Calculated properties

compound, symmetry, system, method, E_surf [J/m²]
alpha-tungsten trioxide(100) surface, P4/ncc, d_slab = 5.3 Å, PBEsol, 0.93
ordered Sc0.5In0.5N(110) surface, P4/mmm, d_slab = 4.5 Å, PET-OMAD-S+D3(BJ) (machine-learned potential), 1.52